{"formula": "Si-Si bond cleavage in SiH2F-SiH3 (a cluster model of silicon) by HF in aqueous solution", "case": "3 extra explicit H2O, [etchant] = 1 M, associative pathway", "xc": "DLPNO-CCSD(T)/CBS//B3LYP-D4 plus ωB97M-V/SMD solvation", "remark": "this method missed its lab check", "maximum Gibbs energy rise from the reactants or any minimum to a later transition state at 25 °C [kJ mol⁻¹]": 94.7, "log₁₀(k_TST/s⁻¹) per bond (25 °C, [etchant] = 1 M)": -3.8}
{"formula": "aqueous cleavage of the Si-O bond of SiF3-OSO2OH (a cluster model of SiO2 in sulfuric acid) by water", "case": "associative reaction in pure water with 3 more waters included explicitly", "xc": "ωB97M-V/SMD//B3LYP-D4", "remark": "this method missed its lab check", "maximum Gibbs energy rise from the reactants or any minimum to a later transition state at 25 °C [kJ mol⁻¹]": 15.9, "log10 k (Eyring, per bond, k in s⁻¹, 25 °C, pure water)": 10.0}
{"formula": "aqueous cleavage of the Y-O bond of Y(OH)2(H2O)-OSi(OH)3 (a cluster model of a silicate of Y) by water", "case": "microsolvated by 3 additional waters, hydrolysis in pure water", "xc": "r2SCAN-D4/SMD//B3LYP-D4", "remark": "this method missed its lab check; the metal has fewer neighbors than in many solids, so may react far more easily than its film; the metal may hold too few waters; ωB97M-V's barriers on metals are below measured ones; forms with a further bridge, which can be much lower, were left out", "maximum Gibbs energy rise from the reactants or any minimum to a later transition state at 25 °C [kJ mol⁻¹]": 39.8, "log10 k (Eyring, per bond, k in s⁻¹, 25 °C, pure water)": 5.8}
{"formula": "splitting of Al(OH)2(H2O)-NHAl(OH)2(H2O) (model cluster for AlN) at its Al–N bond by the HF2⁻ anion together with the NH4⁺ cation in aqueous medium", "case": "3 more waters included explicitly, 1 mol dm⁻³ etchant with its components already associated, metal first takes up the new ligand", "xc": "ωB97M-V/C-PCM//B3LYP-D4", "remark": "this method missed its lab check; the metal has fewer neighbors than in many solids, so may react far more easily than its film; the metal may hold too few waters; ωB97M-V's barriers on metals are below measured ones; forms with a further bridge, which can be much lower, were left out", "maximum Gibbs energy rise from the reactants or any minimum to a later transition state at 25 °C [kJ mol⁻¹]": 32.8, "log10 of the per-bond transition state theory rate in s⁻¹ at 25 °C with 1 M preformed etchant complex": 7.1}
{"formula": "the aqueous cleavage of the Si-N bond of SiF2-NH in the ring SiF2NH(SiH2NH)2 (a cluster model of silicon nitride) by HF2⁻", "case": "3 further explicit waters, etchant at 1 mol/L, associative path", "xc": "LC-ωPBE-D3(BJ)/SMD//B3LYP-D4", "remark": "this method missed its lab check; ωB97M-V's Si-N barriers are far below those from measured etch rates", "maximum Gibbs energy rise from the reactants or any minimum to a later transition state at 25 °C [kJ mol⁻¹]": 66.9, "log₁₀(k_TST/s⁻¹) per bond (25 °C, [etchant] = 1 M)": 1.1}
{"formula": "reaction in which H3PO4 in water splits the Si–N bond of Si(NH2)-NH at one vertex of a Si4(NH)6 cage mimicking silicon nitride (all other vertices bearing H)", "case": "microsolvated by 3 additional H2O, c(etchant) = 1 mol/L, direct path without an adduct", "xc": "r2SCAN-D4/SMD//B3LYP-D4", "remark": "this method missed its lab check; ωB97M-V's Si-N barriers are far below those from measured etch rates", "maximum Gibbs energy rise from the reactants or any minimum to a later transition state at 25 °C [kJ mol⁻¹]": 21.8, "log₁₀(k_TST/s⁻¹) per bond (25 °C, [etchant] = 1 M)": 9.0}
{"formula": "the aqueous cleavage of the Si-C bond of Si(OH)3-CH2SiH3 (a cluster model of SiC or SiCO) by OH⁻", "case": "no further explicit waters, etchant at 1 mol/L, associative path", "xc": "r2SCAN-D4/SMD//B3LYP-D4", "remark": "this method missed its lab check; with so few waters the separated reactants lie too high, so the etchant seems too reactive", "maximum Gibbs energy rise from the reactants or any minimum to a later transition state at 25 °C [kJ mol⁻¹]": 81.6, "log₁₀(k_TST/s⁻¹) per bond (25 °C, [etchant] = 1 M)": -1.5}
{"formula": "splitting of the Si(OH)2-Si bond by H2O at a (100)-type edge atom of a water-solvated ten-atom silicon cage with dangling bonds saturated by hydrogen", "case": "3 additional explicit water molecules, pure water, direct pathway without an adduct, not the lowest path found", "xc": "ωB97M-V/C-PCM//B3LYP-D4", "remark": "this method missed its lab check", "maximum Gibbs energy rise from the reactants or any minimum to a later transition state at 25 °C [kJ mol⁻¹]": 83.2}